First-principles data

compound, space group, theory, result
CaBe(CO3)2, "I-42d, tetragonal", r2SCAN, crystallographic density Dx 2.77 g cm⁻³; energy of cohesion 6.05 eV atom⁻¹
MgSnBr4, "C2/m, monoclinic", r2SCAN+rVV10, crystallographic density Dx 4.22 g cm⁻³; formation energy ΔEcp relative to the most competing phases 48 meV/atom; energy of cohesion 3.09 eV atom⁻¹
RbMnH3, "R-3m, rhombohedral", r2SCAN+rVV10, crystallographic density Dx 3.43 g cm⁻³; energy of cohesion 2.43 eV atom⁻¹
UMnC2, "Pnma, orthorhombic", PBE, crystallographic density Dx 11.57 g cm⁻³; formation energy ΔEcp relative to the most competing phases 86 meV/atom; energy of cohesion 6.61 eV atom⁻¹; density of states at the Fermi level 1.01 per eV per atom